Simulation summary

Ag6 La5 Sr1 (Cmmm, orthorhombic) | HSE06 (remark: doubtful: it includes the strain energy of another functional's geometry) | formation energy per atom: -0.26 eV atom⁻¹
In2 La3 Zn1 (P4/mmm, tetragonal) | PBEsol | formation energy per atom: -0.44 eV atom⁻¹
La3Ir7Rh2 (R-3m) | HSE06 (remark: doubtful: it includes the strain energy of another functional's geometry) | formation energy per atom: -0.62 eV atom⁻¹
ordered Mg0.5Zn0.5Se (P3m1, trigonal) | SCAN (remark: doubtful: it includes the strain energy of another functional's geometry) | formation energy per atom: -1.10 eV atom⁻¹